Calculated properties

r2SCAN+rVV10 gives La2Pd2Te (space group P4/mbm) a shear modulus of 24.9 GPa, a Young's modulus of 67.7 GPa, a Poisson's ratio ν of 0.36, a calculated density of 8.34 g/cm^3, a bulk modulus of elasticity of 79.7 GPa and an A^U of 0.28.

As measured, LaScO3 (perovskite, Pnma) has a density of 5.786 g/cm³ (from unit-cell volume). r²SCAN predicts that hexagonal lanthanum scandate (space group P6$_3$/mmc, hexagonal) has a shear modulus of 63.1 GPa, a Young's modulus of 166 GPa, a Poisson's ratio ν of 0.31, a calculated density of 5.11 g/cm^3, a bulk modulus of elasticity of 148 GPa and an A^U of 0.24.

r²SCAN predicts that VMo2 (space group Cmcm) has a shear modulus of 101 GPa, a Young's modulus of 266 GPa, a Poisson's ratio ν of 0.32, a calculated density of 9.10 g/cm^3, a bulk modulus of elasticity of 249 GPa and an A^U of 0.53.

r²SCAN gives NdCo12B6 (space group R-3m) a shear modulus of 122 GPa, a Young's modulus of 307 GPa, a Poisson's ratio ν of 0.26, a calculated density of 8.10 g/cm^3, a bulk modulus of elasticity of 214 GPa and an A^U of 0.15.